{"compound": "Mg₃Hf₂O₇", "space_group": "Cmc2₁", "method": "MACE-MPA-0 (machine-learned potential)", "volume [Å³ per atom]": 12}
{"compound": "Gd₂Ir₃Ga₉", "space_group": "Cmcm", "method": "PBE+U", "unit-cell edge length a [Å]": 13.16, "b [Å]": 7.633, "c-axis length [Å]": 9.560}